First-principles data

Compound; Space group; System; Theory; Remark; Hole mass (harmonic mean over directions) [m_e]
BaPSe3; P21/c; +1.6% uniaxial strain along [001]; GLLB-SC; doubtful; 1.286
Ga3AlAs3Sb; Pmm2; -; r2SCAN+D3(BJ); -; 0.151
monoclinic hafnium(IV) oxide; P21/c; -; PBE; doubtful; 2.667
SnSSe; Cc; +1.6% uniaxial strain along [010], other dimensions held; LDA; doubtful; 0.523